Sn$_{2}$Ge$_{3}$Se$_{3}$Te$_{2}$ (R3m) by PET-OMAD-S (machine-learned potential) -> bulk modulus B 40 GPa
β-quartz SiO$_{2}$, +3% [0001] uniaxial strain by DFT (PBEsol) -> ΔE vs. the undeformed cell 3.783 meV per atom, uniaxial stress (+ tensile, − compressive) 3.024 GPa